Computed values

GdAg₄In [P6₃mc]
functional: DFT-r2SCAN
net magnetic moment μ: 0.00 μB/atom